Computed values

When barium iron tantalate (Ba$_{2}$FeTaO$_{6}$) in Fm$\bar{3}$m is calculated with LDA (remark: not the ground state), the magnetization M is 0.48 μ_B/atom.
When Ti$_{2}$Nb$_{4}$N$_{3}$ in Cm is calculated with r2SCAN, the unit cell dimension a is 5.281 angstrom, the b lattice parameter is 9.083 angstrom, the unit cell dimension c is 4.886 angstrom, the crystal density is 7.218 g/cc, the average nearest-neighbour interatomic distance is 2.115 angstrom and the conventional-cell β is 91.06 °.
When SrSn$_{5}$Te$_{6}$ in C2/m is calculated with r2SCAN, the ΔE$_{f}$ is -0.53 eV atom⁻¹.
When Ca$_{2}$RhGaN in P4/mmm is calculated with HSE06, the cell volume per atom is 18.9 Å^3/atom.
When Au3AgZn2 in P4/mmm is calculated with PBEsol, the incompressibility is 142 GPa.
When Ge$_{4}$SSe$_{2}$Te in C2/m is calculated with HSE06, the theoretical band gap is 0.38 eV.
We ran r²SCAN+D3(BJ)-ATM on HfZr$_{2}$SiO$_{8}$ in P$\bar{4}$2m (remark: doubtful: it includes the strain energy of another functional's geometry) and found that its ΔE$_{f}$ is -3.58 eV atom⁻¹.
We ran SCAN on cubic zirconia (remark: doubtful: it includes the strain energy of another functional's geometry) and found that its relative energy E$_{rel}$ (reference: P21/c structure) is 52.06 meV/atom.